{"compound": "GaRh6Sc5", "space_group": "Immm, orthorhombic", "system": "neutral Sc vacancy (VSc) (site 3 of 3), 24-atom supercell, referenced to the pure elements", "method": "MACE-MPA-0 (machine-learned potential)", "E_f [eV]": 3.3}
{"compound": "Zr6SiSb2(10-10)", "space_group": "P-62m, hexagonal", "system": "13.0 Å thick film", "method": "vdW-DF2", "work function Φ [eV]": 3.4}
{"compound": "Sn2In3Ca3(110)", "space_group": "Cmcm, orthorhombic", "system": "8.7 Å thick film", "method": "BEEF-vdW", "remark": "doubtful: it includes the strain energy of another functional's geometry", "γ_surf [J m-2]": 0.6}
{"compound": "Ga7Cu2Y3", "space_group": "C2/m, monoclinic", "system": "neutral Ga vacancy (VGa) (7-fold site), periodic cell with 36 atoms", "method": "DFT-r2SCAN", "electronic density of states near the Fermi level (within about 0.4 eV) [states/eV per atom]": 0.367}
{"compound": "SnZnSc", "space_group": "Pnma, orthorhombic", "method": "DFT-PBEsol", "θD^el [K]": 289.9}
{"compound": "Cu3Ag4(110)", "space_group": "C2/m, monoclinic", "system": "10.9 Å thick film", "method": "DFT-HSE06", "calculated energy gap [eV]": 0.0}
{"compound": "Al4Ga3MgBa2", "space_group": "P-4m2, tetragonal", "system": "neutral Al vacancy (VAl) (site 3 of 3), periodic cell with 30 atoms", "method": "DFT-PBEsol", "electronic density of states near the Fermi level (within about 0.4 eV) [states/eV per atom]": 0.366}
{"compound": "AlIn3As3Sb", "space_group": "Pmm2, orthorhombic", "system": "neutral Sb vacancy (VSb), 32-atom supercell, referenced to the pure elements", "method": "BEEF-vdW", "remark": "doubtful: it includes the strain energy of another functional's geometry", "E_f [eV]": 2.3}
{"compound": "AgTbTe2(100)", "space_group": "P-421m, tetragonal", "system": "3.5 Å thick film", "method": "HISS", "remark": "not the ground state", "maximum site-projected spin moment [Bohr magnetons]": 6.014}
{"compound": "KLiS", "space_group": "P4/nmm", "system": "(100) surface, 17.1 Å film", "method": "HISS", "calculated direct band gap [eV]": 3.841}
{"compound": "PtLuP(11-20)", "space_group": "P-6m2, hexagonal", "system": "4.1 Å thick film", "method": "PET-MAD-S 1.6 (machine-learned potential)", "γ_surf [J m-2]": 1.5}
{"compound": "pašavaite (Pb2Pd3Te2)", "system": "neutral Pd vacancy (VPd) (9-fold site), 28-atom supercell, referenced to the pure elements", "method": "DFT-PBEsol", "E_f [eV]": 0.9}
{"compound": "ZrTiB4", "space_group": "P6/mmm", "method": "DFT-r2SCAN", "electronic density of states near the Fermi level (within about 0.4 eV) [states/eV per atom]": 0.123}
{"compound": "Pd2Yb", "space_group": "Fd-3m, cubic", "method": "SevenNet-l3i5 (machine-learned potential)", "formation enthalpy [eV per atom]": -0.8}
{"compound": "Cu5Rh(010)", "space_group": "C2/m, monoclinic", "system": "5.4 Å thick film", "method": "DFT-HSE06", "calculated energy gap [eV]": 0.0}
{"compound": "Al2GaScO6(10-10)", "space_group": "P-3m1, trigonal", "system": "10.9 Å thick film", "method": "DFT-r2SCAN", "γ_surf [J m-2]": 1.4}
{"compound": "Mn2HfMg3N6", "space_group": "C2/m, monoclinic", "method": "DFT-r2SCAN", "remark": "not the ground state", "average volume per atom [Å³ per atom]": 10}
{"compound": "Ir2Sc3Mg", "space_group": "P4/mmm, tetragonal", "method": "DFT-r2SCAN", "average volume per atom [Å³ per atom]": 19}
{"compound": "BiSn2Sr2(110)", "space_group": "Cmmm, orthorhombic", "system": "8.7 Å thick film", "method": "DFT-r2SCAN", "electronic density of states near the Fermi level (within about 0.2 eV) [states/eV per atom]": 0.551}
{"compound": "Cd4MgS3Te2(100)", "space_group": "I-4m2, tetragonal", "system": "4.3 Å thick film", "method": "TM", "E_vac − E_CBM [eV]": 3.7}
{"compound": "Sc4C2F3", "space_group": "P-3m1", "method": "HSE06+D3(BJ)", "calculated energy gap [eV]": 0.0}
{"compound": "SrSiV2O8", "space_group": "P-3, trigonal", "method": "DFT-HSE06", "remark": "doubtful", "conduction-band effective mass [m_0]": 3.35}
{"compound": "CuLiHPS4", "space_group": "P1, triclinic", "method": "DFT (LDA)", "remark": "doubtful", "conduction-band effective mass [m_0]": 0.70}
{"compound": "Ta2SrBa3O9", "space_group": "P-3m1, trigonal", "method": "DFT-PBEsol", "remark": "doubtful: the result may have an error that comes from the set-up or the analysis", "conduction-band effective mass [m_0]": 0.68}